DFT results

Task: estimate the r2SCAN result for the (1 1 0) face of spinel CdLu2S4 (terminated by a half-occupied layer of Lu over S).
Answer: perpendicular relaxation of the outermost lutetium atoms away from the slab's central plane -0.19 Å

Q: What does r2SCAN give for the (1 1 0) face of tetragonal Zr3Ge (space group P42/n, no. 86) (terminated by 2 Zr over ZrGe)?
A: The perpendicular relaxation of the outermost zirconium atoms away from the slab's central plane is -0.27 Å.